Task: estimate the transition-state theory on optB88-vdW//r2SCAN+rVV10 (no better than guessing on published processes) result for the initial uptake of (ethylcyclopentadienyl)(pyrrolyl)ruthenium with no inhibitor on bare W(110) versus amorphous SiO2 with 4.1 OH per nm² (precursor at 10 Pa) (remark: r2SCAN+rVV10 missed its lab check on sticking probabilities; first steps on ideal surfaces, not a film's selectivity; one patch of a glass that a learned potential made; the limits are for a further step that takes 1 s or no time; the slab has a lower form; this approach missed its lab check on selectivity; uptake on SiO2 is rough; uptake on W(110) may be too high).
Answer: lower bound on log10 of the ratio of uptake rates, W(110) to SiO₂, at 250 °C 0.0 and upper limit of log10(R_W(110)/R_SiO₂) for uptake at 250 °C 2.4

Q: What does r2SCAN + Landauer transport give for the Σ51 (117)[1-10] symmetric tilt grain boundary in fcc Au (remark: this method missed its lab check)?
A: The ASR (area-specific resistance) is 0.161 fΩ m², the mean electron reflectivity is 12.3 % and the area-normalized Landauer conductance is 0.7679 ×10¹⁵ S/m².

Q: What does RPBE ΔSCF on r2SCAN+rVV10 geometries give for an O atom (in CO; bonded to C) of reacted W(CO)6 (split into C5O5W (on Co) and CO (on Co)) on bare Co(0001) surface (1.19 nm⁻² coverage) (remark: its lab check passed, but had no case like this; other products may be lower)?
A: The binding energy Eb of the oxygen 1s level with respect to the Fermi energy after calibration to one experimental line is 531.88 eV.

Task: estimate the harmonic transition-state theory on rev-vdW-DF2 result for Ti(CH₃)_ads → Ti(CH₂)_ads + H_ads on aluminum-terminated Al₃Ti(110) (remark: this method missed its lab check on barriers; the barrier may be too low, as DFT didn't follow the whole path).
Answer: log10 k_fwd (s⁻¹) at 200 °C 5.8, log10 k_fwd (s⁻¹) at 300 °C 7.0 and log10 k_fwd (s⁻¹) at 400 °C 7.8

Q: What does rev-vdW-DF2 give for MoF₆(ads) on NH-precovered Mo(110) with a NH areal density of 10.7 × 10^14 cm⁻² (slab area 1.12 × 10⁻¹⁴ cm² per cell)?
A: The d(F_ads–Mo_surf), shortest is 2.25 angstrom and the longest Mo–F bond in the adsorbed species is 2.03 angstrom.

Q: What does B2GP-PLYP-D3(BJ)//ωB97X-D3(BJ) give for the gas-phase dissociative electron attachment e⁻ + VO(OMe) → V(OMe) + O⁻ (remark: not checked against measurements)?
A: The thermochemical threshold Eth(0 K) is 5.32 eV.

Task: estimate the transition-state theory on r2SCAN+rVV10 result for the reaction [C2H5S]* + MoCl5 → Cl* + [C2H5S]MoCl4 at a full inhibitor layer of ethanethiol (bound by EtSH → C2H5S* + ½ H2; 6.1 per nm²) on pristine W(110) (lateral cell area 1.48 nm², under 10 Pa of gas) (remark: not checked against measurements; each molecule is taken to wait as the bound ion; the adsorbed precursor is ionized, so this holds only at about one per cell; with estimated vibrations).
Answer: Arrhenius activation energy for reaction from the adsorbed state (400 °C) 1.81 eV, log10 of the prefactor of the reaction from the adsorbed state in s⁻¹ at 400 °C 11.4 and log10 of the first-order rate constant for reaction of the adsorbed species, in s⁻¹, at 400 °C -2.2

Q: What does HISS give for an O vacancy near the interface of amorphous SiO2 on amorphous InGaZnO4 (model 2) (2.9 Å into the amorphous SiO2 from interface 1, at a site bonded to 2 Si) (remark: one site in one model; a metastable level in HSE06; the defect moves or rebonds away from this site; includes a wider rearrangement of the stack; not converged with the cell's size; the same calculation in HSE06 missed its lab check)?
A: The +2/+1 trap level above the valence band edge of amorphous InGaZnO₄ is 2.84 eV.

Q: What does r2SCAN+rVV10 give for the band of the Si-H stretch of SiH bonded to three Si (3 modes per cell) at the reacting site after the step SiH2Cl2(g) → SiHCl2* + H* (at two neighbouring top atoms (bare Si and bare Si)) on otherwise H-passivated (111) surface of Si (computational cell 1.2 nm² in area) (remark: not checked against measurements; this method's intensities are noisy on Si and Ge, and weak ones by twofold or more; the product may have lower forms)?
A: The infrared intensity per cell for polarization perpendicular to the surface is 24 km/mol.

Q: What does PBEsol ΔSCF on r2SCAN+rVV10 geometries give for a Cl atom (bonded to Ta, and to Ir of the surface; one of 2 alike) of intact adsorbed TaCl5 on Ir(111) surface with a 1/4 ML (2×2) oxygen overlayer in fcc hollow sites (0.98 nm⁻² coverage) (remark: its lab check passed, but had no case like this; at best metastable, as a reacted form is lower; a bond of the surface opens)?
A: The binding energy Eb of the chlorine 2p3/2 level with respect to the Fermi energy after calibration to one experimental line is 198.01 eV.

Task: estimate the DFT (r2SCAN) result for the recoil ejection of F from the surface of initially bare TiN(100), then modified (added F: 11.2 per nm²) (kick along the outward normal to the F atom, which has 1 F-Ti bond to the surface and is outermost, 0.71 nm² cell at 0 K).
Answer: initial length of the F–Ti bond to the surface 1.75 angstrom, net Bader charge of the kicked fluorine atom prior to recoil -0.56 e and average net atomic charge (Bader) per Ti atom bonded to it before the recoil is applied 2.04 e

Q: What does HSE06 on r2SCAN geometries give for an In atom (bonded to 5 O; 3.50 Å from the defect) at an O vacancy holding one H (charge -1; as H on metal; the missing O was bonded to 1 In and 3 Zn; nearest metals Zn at 1.7 Å, In at 2.0 Å, Zn at 2.3 Å, Zn at 3.1 Å and Zn at 3.2 Å) in amorphous InGaZnO4 of low density (4.75 g/cm³) (remark: such values missed their lab check, which had only other elements; a learned potential made the glass; it may ionize in a larger cell; metals trap two of the electrons, and in HSE06 such forms are almost never as stable as charge +1)?
A: The ¹¹⁵In quadrupolar coupling constant C_Q is 261 MHz.

Task: estimate the rev-vdW-DF2//r2SCAN+rVV10 result for the reaction N(g) → N(surface) on bare Cu(100) following nitrogen adsorption, 3.9 × 10¹⁴ cm⁻² N added (periodic surface cell, 1.01 nm² in area) (remark: r2SCAN+rVV10 missed its lab check).
Answer: integral reaction energy at this coverage, averaged from zero coverage -4.82 eV

Task: estimate the r2SCAN ΔSCF on r2SCAN+rVV10 geometries result for an N atom (in C6H18N3Si; bonded to 2 C and Si; N-C 1.44 to 1.45 Å, N-Si 1.74 Å) of reacted SiH(NMe2)3 (split into C6H18N3Si (on Ru) and H (on Ru)) on bare RuAl(110) (coverage 1.00 per nm²) (remark: not checked against measurements; other products may be lower).
Answer: N 1s XPS chemical shift vs. gas-phase SiH[N(CH3)2]3 (N bonded to 2 C and Si) after adding the surface's pre-adsorption work function -0.86 eV, initial-state part of the N 1s shift (relative to N bonded to 2 C and Si in gaseous SiH(NMe2)3, after adding the adsorbate-free surface's work function) 0.99 eV and final-state (screening) part of the N 1s shift (relative to N bonded to 2 C and Si in gaseous SiH(NMe2)3, after adding the adsorbate-free surface's work function) -1.85 eV

Q: What does r2SCAN+rVV10 give for one Cl2 molecule in SiO₂ (amorphous, low density) (closest guest–host pair Cl···O at 2.86 Å, in one cell's bottleneck, bounded by a ring of 10 Si plus 10 O and centred 2.78 Å from the nearest atom of the glass without the guest) (remark: not checked against measurements; the glass is a bond-switching model)?
A: The permeation energy barrier ΔE_perm (top of the easiest pathway through the glass, with the free gas as zero) is -0.08 eV, the bottleneck energy of the easiest diffusion path through the glass, relative to the most stable site is 0.43 eV and the ZPVE contribution to the permeation energy barrier is 0.02 eV.

Q: What does r2SCAN+rVV10//rev-vdW-DF2 give for the surface reaction RuO(C₆H₆)_ads → RuO_ads + C₆H₆_ads over Ru(0001) (remark: this method puts whole depositions too far uphill)?
A: The ΔE of reaction with adsorbates at infinite separation is -0.35 eV.

Q: What does r2SCAN with semicore states give for an O atom (bonded to 1 In and 2 Ga at 1.83 to 2.06 Å) in amorphous phase of In-Ga-Zn-O with 1:4:1 cation stoichiometry (non-defective cell, melt-quench realization 1) (remark: such values missed their lab check; a learned potential made the glass; the sign means little, as η is near 1)?
A: The ¹⁷O quadrupole coupling C_Q (eQV_zz/h) is 4.46 MHz.

Q: What does r2SCAN + a Boltzmann size-effect model give for C54 TiGe2 (Fddd) ((111) top surface, current in that plane and perpendicular to [1-10], single crystal with fully diffuse surfaces, with a the shortest axis and c the longest) (remark: not checked against measurements; its bulk resistivity comes from a calculation that missed its lab check)?
A: The electrical resistivity as a 5 nm thin film at 295 K is 27.0 μΩ·cm, the electrical resistivity as a 10 nm thin film at 295 K is 20.7 μΩ·cm and the electrical resistivity as a 20 nm thin film at 295 K is 17.1 μΩ·cm.

Task: estimate the HSE06 + transition-state theory with a kT/h prefactor result for a •N≡Ga3 center near the interface of Al₂O₃ on GaN(0001) (1.1 Å into the GaN from interface 2, the N face, (000-1), of GaN against Al2O3, total charge +1, reaction: among the atoms of N-H + H on an anion, a step that breaks N-H, Al-O, Al-O, Al-O and O-H and forms N-H, Al-O, O-Al, Al-O and O-H) (remark: one path at one site in one model; a more direct path may be much lower; not checked against measurements).
Answer: log10(k_forward [s⁻¹]), ZPE included, at 125 °C 2.4, log10(k_forward [s⁻¹]), ZPE included, at 400 °C 6.9, log10(k_rev/s⁻¹) with zero-point energy correction at 125 °C -0.8 and log10(k_rev/s⁻¹) with zero-point energy correction at 400 °C 5.1

Q: What does DFT (LDA) give for antipolar orthorhombic (Pbca) Hf0.5Zr0.5O2 with Sc on 6.25% of the cation sites, compensating vacancies on 1.56% of the O sites and uncompensated vacancies on 1.56% of the O sites (stress-free, one quasi-random Hf15Zr15Sc2O62 cell) (remark: not checked against measurements)?
A: The shortest cell edge in the pseudocubic setting is 4.969 angstrom, the intermediate-length cell edge in the pseudocubic setting is 5.013 angstrom and the pseudocubic long-axis length is 5.183 angstrom.

Task: estimate the HSE06 (partly with r2SCAN force constants) + T-matrix and Boltzmann transport result for the point defect Pb_Si in zincblende GeSi (ordered structure, neutral charge state, defect concentration 1×10²⁰ cm⁻³) (remark: the same calculation in r2SCAN missed its lab check; the real, disordered material conducts heat much less well).
Answer: mode-averaged phonon-defect scattering rate at ν = 0.5 THz 0.069 ns⁻¹, mode-averaged phonon-defect scattering rate at ν = 1 THz 2.1 ns⁻¹, mode-averaged phonon-defect scattering rate at ν = 1.5 THz 98 ns⁻¹, mode-averaged phonon-defect scattering rate at ν = 2 THz 110 ns⁻¹, mode-averaged phonon-defect scattering rate at ν = 3 THz 52 ns⁻¹ and mode-averaged phonon-defect scattering rate at ν = 4 THz 54 ns⁻¹

Q: What does CCSD(T)//ωB97X-D3(BJ) give for the gas-phase dissociative electron attachment e⁻ + SnH3(OiPr) → SnH3⁻ + OiPr (remark: not checked against measurements)?
A: The thermochemical threshold Eth(0 K) is 1.56 eV.

Q: What does B2GP-PLYP-D3(BJ)//ωB97X-D3(BJ) give for the gas-phase dissociative ionization e⁻ + Zr(O)H → ZrH + O⁺ + 2 e⁻ (remark: not checked against measurements; a ground state's spin is unsure)?
A: The thermochemical threshold Eth(0 K) is 21.81 eV.

Task: estimate the DFT-PBEsol result for wurtzite GaN doped with Zn on 12.5% of cation sites and charge-compensated by vacancies on 4.17% of the N sites (stress-free, one Ga₄₂Zn₆N₄₆ SQS, homogeneous ferroelectric reversal along the path through the layered-hexagonal nonpolar reference) (remark: not checked against measurements).
Answer: polarisation switching barrier 393.6 meV per formula unit and energy of the switched state relative to the initial state, with the dopant sites unchanged 17.0 meV per formula unit

Q: What does ωB97X-D3(BJ) give for gaseous Co(NMe2)2⁻ (triplet, anion of: bis(dimethylamido)cobalt)?
A: The zero-point energy is 4.350 eV.

Q: What does transition-state theory on rev-vdW-DF2//r2SCAN+rVV10 (no better than guessing on published processes) give for the initial uptake of tetrakis(dimethylamido)hafnium after the inhibitor acetic acid (100 Pa; a layer with a one-molecule gap in each cell wherever it stays) on bare W(110) compared with AlN(0001) terminated on its top Al atoms by NH₂ (three sites in four) and NH₃ (one site in four) (precursor partial pressure 10 Pa) (remark: this method missed its lab check on sticking probabilities; first steps on ideal surfaces, not a film's selectivity; this approach missed its lab check on selectivity; uptake on W(110) is rough)?
A: The log10 of the uptake rate ratio of W(110) to AlN at 150 °C is -20.7, the log10 of the uptake rate ratio of W(110) to AlN at 250 °C is -17.2 and the log10 of the uptake rate ratio of W(110) to AlN at 350 °C is -14.8.

Q: What does DFT (r2SCAN) give for hexagonal SiC (4H, P6₃mc) containing 7.6×10²⁰ P atoms/cm³ in place of 1.56% of the Si atoms (ordered array of neutral impurities on quasi-cubic (k) sites, 4 nearest-neighbor C, pure host's r2SCAN lattice, local symmetry 3m, spin-orbit coupling neglected) (remark: the same calculation in HSE06 missed its lab check; another form is close in energy, and other methods may prefer it)?
A: The Fermi level relative to the valence band maximum is 2.853 eV, the optical m* for n-type carriers is 0.442 mₑ and the ħω_p is 1.54 eV.

Task: estimate the r2SCAN+rVV10//rev-vdW-DF2 result for the reaction 19 CoSi2(s) + Co(acac)3(g) → 20 CoSi(s) + 3 SiO2(s) + 15 SiC(s) + 21/2 H2(g) (acac: acetylacetonate) (remark: this method missed its lab check, putting depositions too far uphill).
Answer: electronic reaction energy ΔEr -18.77 eV, reaction free energy ΔG(T = 200 °C, pi = 1 bar for each gas) -24.70 eV, reaction free energy ΔG(T = 300 °C, pi = 1 bar for each gas) -25.47 eV and reaction free energy ΔG(T = 400 °C, pi = 1 bar for each gas) -26.23 eV

Task: estimate the r2SCAN on r2SCAN+rVV10 geometries result for intact adsorbed HfCl4 on pristine (1̄11) facet of m-ZrO₂ (0.75 nm⁻² coverage) (remark: partly dissociated, with a bond stretched by over 18%).
Answer: adsorption-induced vacuum level shift ΔE_vac (relative to the surface without adsorbate) 0.94 eV

Task: estimate the transition-state theory on rev-vdW-DF2//r2SCAN+rVV10 result for the reaction [C5HF6O2]* + HfCp(NMe2)3 → NMe2* + [C5HF6O2]Hf(C5H5)(NMe2)2* (HfCp(NMe2)3 = (cyclopentadienyl)tris(dimethylamido)hafnium) at a full inhibitor layer of hexafluoroacetylacetone (enol) (bound by Hhfac + OH* → C5HO2F6* + H2O; 2.5 per nm²) on a-HfO₂ slab with 6.7 surface OH per nm² (lateral cell area 1.19 nm², under 10 Pa of gas) (remark: not checked against measurements; from a constrained structure, not a true saddle; one patch of a glass that a learned potential made; the final products' energy is unknown; with estimated vibrations).
Answer: log10 of the net turnover frequency in s⁻¹ at 150 °C, neglecting competing reactions -53.0, log10 of the net turnover frequency in s⁻¹ at 250 °C, neglecting competing reactions -44.2 and log10 of the net turnover frequency in s⁻¹ at 350 °C, neglecting competing reactions -38.3

Task: estimate the scalar-relativistic r2SCAN result for the isolated neutral K–La diatomic system (lowest state found, E(AB) − E(A) − E(B)) (remark: not checked against measurements; r2SCAN's free La atom has a configuration that isn't the lowest in CCSD(T)).
Answer: pair interaction energy at an interatomic distance of 1.6 Å 21.84 eV, pair interaction energy at an interatomic distance of 1.8 Å 11.46 eV, pair interaction energy at an interatomic distance of 2 Å 5.836 eV, pair interaction energy at an interatomic distance of 2.2 Å 2.813 eV, pair interaction energy at an interatomic distance of 2.4 Å 1.268 eV and pair interaction energy at an interatomic distance of 2.6 Å 0.469 eV

Task: estimate the B2GP-PLYP-D3(BJ)//ωB97X-D3(BJ) result for the gas-phase ion-pair formation e⁻ + Ge(OH)(Me-amd) → Ge(Me-amd)⁺ + OH⁻ + e⁻ (Me-amd: N,N'-dimethylacetamidinato) (remark: not checked against measurements).
Answer: thermochemical threshold Eth(0 K) 8.06 eV